First-principles data

According to LDA, ordered Y2Hf0.5Zr0.5As2.5P0.5 (Cm, No. 8) (remark: doubtful: it includes the strain energy of another functional's geometry) has an energy relative to the composition-weighted average of Y4Hf2As5P and Y4Zr2As5P in their Cm forms of -0.244 meV/atom.